## Sn3GeS4Se4 (P3m1), isolated sheet, 1 ML
vdW-DF-C09 results
remark: doubtful: it includes the strain energy of another functional's geometry
formation energy from the elements: -0.32 eV per atom